SG4 gives the (100) surface of Sc₂Zn₂Al (space group P4/mbm, no. 127) (d_slab = 10.1 Å) (remark: doubtful) an average DOS within approximately ±0.2 eV of the Fermi level of 0.875 states/eV per atom.
DFT-PBEsol gives the (100) surface of FeRhNi₂ (space group I4/mmm, no. 139) (d_slab = 8.9 Å) an average DOS within approximately ±0.2 eV of the Fermi level of 1.080 states/eV per atom, a degree of spin polarisation around E_F of -29.33 % and a highest spin moment of any atom of 3.140 μ_B.